{"formula": "Mg3CuO4", "sg": "Pm-3m", "xc": "CHGNet 0.3.0 (machine-learned potential)", "bulk modulus K [GPa]": 144}
{"formula": "Pt2AgIn", "sg": "#123", "xc": "MACE-MPA-0 (machine-learned potential)", "bulk modulus K [GPa]": 147}
{"formula": "CaCdZnO3", "sg": "P3m1", "xc": "SevenNet-l3i5 (machine-learned potential)", "bulk modulus K [GPa]": 93}
{"formula": "Fe5Co2PdNi2", "sg": "#123", "xc": "EAM (force field)", "remark": "doubtful: it relaxed to a cell whose proportions differ from the given one's by over 8%", "bulk modulus K [GPa]": 158}
{"formula": "ScZnGe", "sg": "#189", "xc": "PET-OMat-S (machine-learned potential)", "bulk modulus K [GPa]": 85}
{"formula": "B2 ScRh", "xc": "DFT (r2SCAN)", "bulk modulus K [GPa]": 150}
{"formula": "ZrTi2NbN4", "sg": "#65", "xc": "PET-MAD-S 1.6 (machine-learned potential)", "bulk modulus K [GPa]": 242}
{"formula": "ScAlO3", "sg": "#8", "xc": "SevenNet-l3i5 (machine-learned potential)", "bulk modulus K [GPa]": 158, "experiment": "ScAlO3 (orthorhombic perovskite, Pnma): bulk modulus 218 GPa (298 K)"}